Calculated properties

cobalt aluminide (space group #221), oxygen at an interstitial site, in equilibrium with O2 at 1 bar, compound phases excluded
functional: r²SCAN+rVV10 on rescaled r²SCAN geometries
remark: not checked against measurements; run without spin, though r2SCAN would give the crystal moments
log10 of the oxygen solubility (atoms per host atom) at 100 °C: -5.0
log10 of the oxygen solubility (atoms per host atom) at 400 °C: -4.6
log10 of the oxygen solubility (atoms per host atom) at 800 °C: -4.3

gas-phase dissociative ionization e⁻ + TMDSO → CH3SiH(O)CH3 + SiHMe2⁺ + 2 e⁻, parent molecule: 1,1,3,3-tetramethyldisiloxane
functional: ωB97M-V//ωB97X-D3(BJ)
remark: not checked against measurements
thermochemical onset at 0 K: 12.35 eV

wurtzite AlN doped with 8.33% Sc on the cation sites, stress-free, Al44Sc4N48 SQS supercell, one configuration
functional: DFT-LDA
longitudinal acoustic velocity along c (open circuit): 10.26 km/s

clean GaN(10-10), surface Ga atom (bonded to 3 N, and to N of the adsorbate; level with the adsorbate-free surface's top heavy atom; Ga-N 1.92 to 1.95 Å, Ga-adsorbate N 2.02 Å; one of 2 alike) beside the adsorbed product of the step Hf(NMe2)4 → Hf(NMe2)3* + NMe2*, θ = 1.01 nm⁻²
functional: PBEsol ΔSCF on r²SCAN+rVV10 geometries
remark: its lab check passed, but had no case like this; the product may have lower forms
Ga 2p3/2 BE shift from the substrate signal: 0.46 eV